Simulation summary

HSE06 ΔSCF on r2SCAN+rVV10 geometries predicts that an F atom (in F2HN, which has no bond to the surface; bonded to N; one of 2 alike) of reacted NF3 (split into F2HN (with H from the slab, with no bond to the surface) and F (on Si)) on Si(110), with one H on each top Si atom (coverage 0.80 per nm²) (remark: other products may be lower; less sure, as electrons probably drifted into a level that the hole pulls down) has a core-level F 1s binding energy (from the vacuum level of the adsorbate-free surface, calibrated to one measured line) of 692.21 eV.
rev-vdW-DF2 on r2SCAN+rVV10 geometries gives the reaction B-N + CH3OH → B-OCH3 + H-N of one molecule with one B-N bond in SiBCN glass (H atomic fraction 8%, model stoichiometry Si28B24N54C8H10) (one 1.45 Å bond, chosen for its low-lying saddle point, between the attacked B (bonded to 3 N) and the leaving N (bonded to 1 H and 2 B, at 104° and 118° to the bond)) (remark: barely checked against measurements; the glass is a bond-switching model; this glass's gap and easiest reactions may be those of defects; probably about 0.2 eV too low, to judge by coupled cluster on molecules; the attacked bond doesn't fully break) a transition-state energy (relative to the free gas and the empty glass) of -0.75 eV.
HSE06 on r2SCAN geometries gives an O atom (bonded to 1 In and 2 Ga; 3.50 Å from the defect) at an O vacancy (charge +2; the missing O was bonded to 1 Ga and 2 Zn; nearest metals Ga at 2.2 Å, Zn at 2.4 Å, Zn at 2.6 Å, Ga at 3.2 Å and Ga at 3.5 Å) in amorphous indium gallium zinc oxide with an atomic ratio of In:Ga:Zn = 1:4:1 (remark: such values missed their lab check; a learned potential made the glass; includes a lasting rearrangement of the glass) a quadrupole coupling C_Q of ¹⁷O of 5.25 MHz.
HSE06 on r2SCAN geometries gives an O atom (bonded to 2 Ga and 1 Zn; 3.07 Å from the defect) at interstitial H (charge -1; as H on metal; nearest metals Zn at 1.6 Å, Ga at 1.8 Å, Zn at 2.4 Å, Ga at 3.0 Å and Zn at 3.1 Å) in gallium zinc oxide (amorphous, 1 Ga per 1 Zn) (remark: such values missed their lab check; a learned potential made the glass; usually not the lowest form at this charge) a quadrupole coupling C_Q of ¹⁷O of 5.54 MHz.